Calculated properties

compound; space group; theory; remark; result
Mn3FeSiB4; Immm; DFT-r2SCAN; -; "maximum local moment m_max 2.26 μ_B; μ_0M_s 0.00 T; magnitude of the spin polarization at the Fermi level 0.00 %; energy of the lowest non-ferromagnetic order relative to the ferromagnetic state -6 meV per magnetic atom"
hexagonal Nb₂FeAl₃; P6₃/mmc; DFT-r2SCAN; -; "maximum local moment m_max 2.32 μ_B; μ_0M_s 0.00 T; magnitude of the spin polarization at the Fermi level 0.00 %; energy of the lowest non-ferromagnetic order relative to the ferromagnetic state -79 meV per magnetic atom"
K2LiGdH6; Fm-3m; r2SCAN+rVV10; -; "maximum local moment m_max 6.83 μ_B; μ_0M_s 0.00 T; energy of the lowest non-ferromagnetic order relative to the ferromagnetic state -1 meV per magnetic atom"
monoclinic Cu₁₃Ta₆Nb₆O₃₆; C2/m; DFT-r2SCAN; the magnetic order is undecided; "maximum local moment m_max 0.07 μ_B; μ_0M_s 0.01 T; magnitude of the spin polarization at the Fermi level 87 %"
orthorhombic Cu₄NiMn₇O₁₆; C222₁; r2SCAN+U; the magnetic order is undecided; "maximum local moment m_max 3.47 μ_B; μ_0M_s 0.85 T; magnitude of the spin polarization at the Fermi level 100 %; energy of the lowest non-ferromagnetic order relative to the ferromagnetic state -9 meV per magnetic atom"
rhombohedral Ag₂₁Cd₃Si₇BO₃₂; R3; DFT-r2SCAN; the magnetic order is undecided; "maximum local moment m_max 0.25 μ_B; μ_0M_s 0.07 T; magnitude of the spin polarization at the Fermi level 38 %; energy of the lowest non-ferromagnetic order relative to the ferromagnetic state 2 meV per magnetic atom"
rhombohedral Rb₂Ni₂C₆O₁₅; R3̄c; r2SCAN+U; the magnetic order is undecided; "maximum local moment m_max 1.74 μ_B; μ_0M_s 0.00 T; energy of the lowest non-ferromagnetic order relative to the ferromagnetic state 0.0 meV per magnetic atom"
triclinic Ni₇V₁₆O₄₈; P1̄; r2SCAN+U; the magnetic order is undecided; "maximum local moment m_max 1.68 μ_B; μ_0M_s 0.18 T; energy of the lowest non-ferromagnetic order relative to the ferromagnetic state 0.0 meV per magnetic atom"
cubic CoNiAlSi; F4̄3m; DFT-r2SCAN; -; "maximum local moment m_max 0.86 μ_B; μ_0M_s 0.00 T; magnitude of the spin polarization at the Fermi level 0.00 %; energy of the lowest non-ferromagnetic order relative to the ferromagnetic state -23 meV per magnetic atom"
rhombohedral MnIn₃₀HfO₄₈; R3̄; DFT-r2SCAN; the magnetic order is undecided; "maximum local moment m_max 4.00 μ_B; μ_0M_s 0.05 T; magnitude of the spin polarization at the Fermi level 84 %; energy of the lowest non-ferromagnetic order relative to the ferromagnetic state 0.0 meV per magnetic atom"
rhombohedral Cs₂Co₆Ni₉In₁₃Sb₄; R3̄m; r2SCAN+rVV10; the magnetic order is undecided; "maximum local moment m_max 1.24 μ_B; μ_0M_s 0.12 T; magnitude of the spin polarization at the Fermi level 16 %; energy of the lowest non-ferromagnetic order relative to the ferromagnetic state 0.0 meV per magnetic atom"
hexagonal NiWN₂; P6₃/mmc; DFT-r2SCAN; -; "maximum local moment m_max 1.50 μ_B; μ_0M_s 0.00 T; magnitude of the spin polarization at the Fermi level 0.00 %; energy of the lowest non-ferromagnetic order relative to the ferromagnetic state -33 meV per magnetic atom"
MgNiO2; P4/m; DFT-HSE06; -; "maximum local moment m_max 1.70 μ_B; μ_0M_s 0.00 T; energy of the lowest non-ferromagnetic order relative to the ferromagnetic state -88 meV per magnetic atom"
W2MnB4; Immm; DFT-r2SCAN; -; "maximum local moment m_max 3.32 μ_B; μ_0M_s 0.00 T; magnitude of the spin polarization at the Fermi level 0.00 %; energy of the lowest non-ferromagnetic order relative to the ferromagnetic state -107 meV per magnetic atom"
monoclinic Sc₃RuBr₄; P2₁/m; r2SCAN+rVV10; -; "maximum local moment m_max 0.25 μ_B; μ_0M_s 0.00 T; energy of the lowest non-ferromagnetic order relative to the ferromagnetic state -21 meV per magnetic atom"
monoclinic WO₂; -; r2SCAN+U; -; "maximum local moment m_max 0.64 μ_B; μ_0M_s 0.00 T; energy of the lowest non-ferromagnetic order relative to the ferromagnetic state -169 meV per magnetic atom"